First-principles data

- the aqueous cleavage of the W-O bond of WO2(OH)-OWO2OH (a cluster model of WO3) by NH3, 3 further explicit waters, etchant at 1 mol/L, a path on which the metal first binds the new group: r²SCAN-D4/SMD//B3LYP-D4 (remark: this method missed its lab check; the metal has fewer neighbors than in many solids, so may react far more easily than its film; the metal may hold too few waters; ωB97M-V's barriers on metals are below measured ones; forms with a further bridge, which can be much lower, were left out) Gibbs energy barrier at 25 °C (largest rise from the reactants or any minimum reached first) 77.1 kJ/mol, log10 of the Eyring rate per bond in s⁻¹ (25 °C, 1 mol/L of etchant) -0.7
- the aqueous cleavage of the Ti-N bond of Ti(OH)3-NHTi(OH)3 (a cluster model of the oxidised surface of a nitride of Ti) by Cl⁻, 3 further explicit waters, etchant at 1 mol/L, a path on which the metal first binds the new group: ωB97M-V/C-PCM//B3LYP-D4 (remark: this method missed its lab check; a lower path may exist; the metal has fewer neighbors than in many solids, so may react far more easily than its film; the metal may hold too few waters; ωB97M-V's barriers on metals are below measured ones; forms with a further bridge, which can be much lower, were left out) Gibbs energy barrier at 25 °C (largest rise from the reactants or any minimum reached first) 118.3 kJ/mol, log10 of the Eyring rate per bond in s⁻¹ (25 °C, 1 mol/L of etchant) -7.9
- Si(SiH3)(OH)2-SiH3 + 2 HF (aqueous Si–Si cleavage, Si cluster model), associative mechanism, 3 additional explicit waters, preformed etchant complex at 1 mol/L: ωB97M-V/C-PCM//B3LYP-D4 (remark: this method missed its lab check) Gibbs energy barrier at 25 °C (largest rise from the reactants or any minimum reached first) 85.1 kJ/mol, log10 of the Eyring rate per bond in s⁻¹ (25 °C, 1 mol/L of preassociated etchant) -2.1
- aqueous Si-N bond scission in Si(NH2)2F-NH2 (a cluster representing silicon nitride) by HF in the presence of H3O⁺, associative mechanism, 3 additional explicit waters, preformed etchant complex at 1 mol/L: PBE0-D3(BJ)/SMD//B3LYP-D4 (remark: this method missed its lab check; a lower path may exist; ωB97M-V's Si-N barriers are far below those from measured etch rates) Gibbs energy barrier at 25 °C (largest rise from the reactants or any minimum reached first) 57.0 kJ/mol, log10 of the Eyring rate per bond in s⁻¹ (25 °C, 1 mol/L of preassociated etchant) 2.8
- HF-induced Si–O scission of Si(NHSiH3)2(OH)-OSiH3 (SiON cluster model) in water, 1 M etchant, 3 more waters treated explicitly, associative channel, distinct from the lowest-lying path found: r²SCAN-D4/SMD//B3LYP-D4 (remark: this method missed its lab check) Gibbs energy barrier at 25 °C (largest rise from the reactants or any minimum reached first) 50.4 kJ/mol
- aqueous-phase reaction of H3PO4 with SiH3–NHSiH3 (hydrogen-rich nitride or polysilazane cluster model) that breaks the Si–N bond, 1 M etchant, 3 more waters treated explicitly, associative channel, distinct from the lowest-lying path found: ωB97M-V/SMD//B3LYP-D4 (remark: this method missed its lab check; rough, as a constrained structure stands in for a saddle; ωB97M-V's Si-N barriers are far below those from measured etch rates) Gibbs energy barrier at 25 °C (largest rise from the reactants or any minimum reached first) 65.5 kJ/mol
- H3PO4-promoted aqueous-phase hydrolysis of the Si-N linkage in the Si(NH2)3-NHCH3 cluster representing SiCN, 1 M etchant, 3 more waters treated explicitly, associative channel, distinct from the lowest-lying path found: PBE0-D3(BJ)/SMD//B3LYP-D4 (remark: this method missed its lab check; ωB97M-V's Si-N barriers are far below those from measured etch rates) Gibbs energy barrier at 25 °C (largest rise from the reactants or any minimum reached first) 48.4 kJ/mol
- the aqueous cleavage of the Ge-H bond of GeH(SiH3)(OH)-H (a cluster model of SiGe) by OH⁻, 3 further explicit waters, etchant at 1 mol/L, an alternative to the lowest path found, associative path: PBE0-D3(BJ)/SMD//B3LYP-D4 (remark: this method missed its lab check; ωB97M-V's barriers for Ge and SiGe are far above those from measured etch rates) Gibbs energy barrier at 25 °C (largest rise from the reactants or any minimum reached first) 103.6 kJ/mol
- GaCl2(H2O)-SbH2 + H2O2 reaction in water (Ga–Sb bond oxidation, cluster model of GaSb), stepwise oxidative pathway, 1 M etchant, 3 added explicit waters: ωB97M-V/SMD//B3LYP-D4 (remark: this method missed its lab check; B3LYP-D4 and ωB97M-V disagree, so the saddle may be misplaced; probably too high, as this functional overestimates saddles with a long O-O bond; the metal has fewer neighbors than in many solids, so may react far more easily than its film; the metal may hold too few waters; ωB97M-V's barriers on metals are below measured ones) Gibbs energy barrier at 25 °C (largest rise from the reactants or any minimum reached first) 111.2 kJ/mol, log10 of the Eyring rate per bond in s⁻¹ (25 °C, 1 mol/L of etchant) -6.7
- aqueous cleavage of the Si-O bond of Si(C3H7)(OH)2-OSiH3 (a cluster model of a low-k film or a silane's monolayer) by water, neat H₂O, 3 added explicit H₂O, associative route other than the lowest-lying one located: PBE0-D3(BJ)/SMD//B3LYP-D4 (remark: this method missed its lab check) Gibbs energy barrier at 25 °C (largest rise from the reactants or any minimum reached first) 111.0 kJ/mol
- aqueous cleavage of the Si-O bond of Si(CH3)3-OSi(OH)3 (a cluster model of a silylated oxide or low-k film) by water (helped by NH3), 3 additional explicit water molecules, 1 M etchant, direct pathway without adduct formation: LC-ωPBE-D3(BJ)/SMD//B3LYP-D4 (remark: this method missed its lab check) Gibbs energy barrier at 25 °C (largest rise from the reactants or any minimum reached first) 90.5 kJ/mol, log10 of the Eyring rate per bond in s⁻¹ (25 °C, 1 mol/L of etchant) -3.1
- aqueous cleavage of the Sn-O bond of Sn(CH3)(OH)2-OSn(OH)2CH3 (a cluster model of a tin-oxo resist) by H2PO4⁻, microsolvated by 3 extra waters, 1 mol/L etchant, metal binds the entering ligand first: r²SCAN-D4/SMD//B3LYP-D4 (remark: this method missed its lab check; the metal has fewer neighbors than in many solids, so may react far more easily than its film; the metal may hold too few waters; ωB97M-V's barriers on metals are below measured ones; forms with a further bridge, which can be much lower, were left out) Gibbs energy barrier at 25 °C (largest rise from the reactants or any minimum reached first) 43.0 kJ/mol, log10 of the Eyring rate per bond in s⁻¹ (25 °C, 1 mol/L of etchant) 5.3